First-principles data

Sb on the Mg site (Sb_Mg) in rutile magnesium fluoride (in the growth that favours it most, with chemical potentials relative to the elements of 0 eV for Sb and -4.9 eV for Mg) was studied in r2SCAN with HSE06 band edges (remark: not checked against measurements), where its energy of formation for net charge +1 with the electron chemical potential at the VBM equals -3.14 eV, its energy of formation for net charge 0 with the electron chemical potential at the VBM equals 3.58 eV, its energy of formation for net charge -1 with the electron chemical potential at the VBM equals 11.48 eV, its energy of formation for net charge -2 with the electron chemical potential at the VBM equals 20.04 eV and its defect formation energy at mid-gap equals 1.59 eV.

Interstitial C in zinc-blende ZnSe (F-43m) (in the growth that favours it most, with chemical potentials relative to the elements of 0 eV for C) was studied in r2SCAN with HSE06 band edges (remark: a lower state may be missing; not checked against measurements), where its energy of formation for net charge +2 with the electron chemical potential at the VBM equals 4.25 eV, its energy of formation for net charge +1 with the electron chemical potential at the VBM equals 4.57 eV, its energy of formation for net charge 0 with the electron chemical potential at the VBM equals 5.51 eV, its energy of formation for net charge -1 with the electron chemical potential at the VBM equals 7.44 eV and its defect formation energy at mid-gap equals 5.51 eV.

Pt in an interstitial position (Pt_i) in w-aluminum nitride (in the growth that favours it most, with chemical potentials relative to the elements of -0.25 eV for Pt) was studied in r2SCAN with HSE06 band edges (remark: a lower state may be missing; not converged with the cell's size; not checked against measurements), where its energy of formation for net charge -2 with the electron chemical potential at the VBM equals 18.44 eV.

H on the O site (H_O) in monoclinic zirconia (P2_1/c) (on the 4e site with 3 Zr + 1 O neighbours at a mean 2.21 Å, in the growth that favours it most, with chemical potentials relative to the elements of -0.71 eV for H and -5.38 eV for O) was studied in r2SCAN with HSE06 band edges + a polaron self-interaction correction (remark: not checked against measurements), where its energy of formation for net charge 0 with the electron chemical potential at the VBM equals 1.02 eV.

Within r2SCAN+rVV10 with HSE06 band edges, Fe on Mo's site in 2H-MoS2 (P63/mmc) (in the growth that favours it most, with chemical potentials relative to the elements of -0.44 eV for Fe and -1.72 eV for Mo) (remark: a lower state may be missing; the defect may not keep this charge in a larger cell; not checked against measurements) is found to have an energy of formation for net charge +2 with the electron chemical potential at the VBM of 2.35 eV.

Within r2SCAN with HSE06 band edges, B on the In site (B_In) in wurtzite indium nitride (P6_3mc) (with chemical potentials relative to the elements of -2.55 eV for B and 0 eV for In) (remark: an unsure finite-size correction; not checked against measurements) is found to have an energy of formation for net charge +4 with the electron chemical potential at the VBM of 1.80 eV, an energy of formation for net charge +3 with the electron chemical potential at the VBM of 2.21 eV and an energy of formation for net charge +1 with the electron chemical potential at the VBM of 2.58 eV.

Within r2SCAN with HSE06 band edges, As in an interstitial position (As_i) in beta-silicon nitride (P6_3/m) (in the growth that favours it most, with chemical potentials relative to the elements of 0 eV for As) (remark: a lower state may be missing; an unsure finite-size correction; not checked against measurements) is found to have an energy of formation for net charge +3 with the electron chemical potential at the VBM of 1.50 eV.

Within r2SCAN with HSE06 band edges, Fe on Ga's site in α-Ga2O3 (R-3c) (in the growth that favours it most, with chemical potentials relative to the elements of -2.59 eV for Fe and -3.53 eV for Ga) (remark: not checked against measurements) is found to have an energy of formation for net charge +2 with the electron chemical potential at the VBM of -2.75 eV, an energy of formation for net charge +1 with the electron chemical potential at the VBM of -1.26 eV, an energy of formation for net charge 0 with the electron chemical potential at the VBM of 0.33 eV, an energy of formation for net charge -1 with the electron chemical potential at the VBM of 4.52 eV and a defect formation energy at mid-gap of 0.33 eV.

Interstitial C in InAl7N8 (Cm) (an ordered alloy, in the growth that favours it most, with chemical potentials relative to the elements of 0 eV for C) was studied in r2SCAN with HSE06 band edges (remark: a lower state may be missing; an unsure finite-size correction; not checked against measurements), where its energy of formation for net charge +4 with the electron chemical potential at the VBM equals -0.39 eV and its energy of formation for net charge +3 with the electron chemical potential at the VBM equals 0.54 eV.

Within r2SCAN with HSE06 band edges + a polaron self-interaction correction, Y on the Ga site (Y_Ga) in ordered Ga0.125Al0.875N (Cm) (an ordered alloy, in the growth that favours it most, with chemical potentials relative to the elements of -2.89 eV for Y and -0.27 eV for Ga) (remark: not checked against measurements) is found to have an energy of formation for net charge +1 with the electron chemical potential at the VBM of 1.80 eV.

Within HSE, F in an interstitial position (F_i) in tungsten trioxide (P2_1/c) (with the pure elements as reservoirs) (remark: a lower state may be missing; not checked against measurements) is found to have an energy of formation for net charge +2 with the electron chemical potential at the VBM of -3.30 eV, an energy of formation for net charge +1 with the electron chemical potential at the VBM of -1.66 eV and an energy of formation for net charge -1 with the electron chemical potential at the VBM of 1.88 eV.

Within r2SCAN with HSE06 band edges, Bi on the Ga site (Bi_Ga) in hexagonal gallium nitride (in the growth that favours it most, with chemical potentials relative to the elements of 0 eV for Bi and -0.27 eV for Ga) (remark: not checked against measurements) is found to have an energy of formation for net charge +2 with the electron chemical potential at the VBM of 1.59 eV, an energy of formation for net charge +1 with the electron chemical potential at the VBM of 2.82 eV, an energy of formation for net charge 0 with the electron chemical potential at the VBM of 4.78 eV and a defect formation energy at mid-gap of 4.43 eV.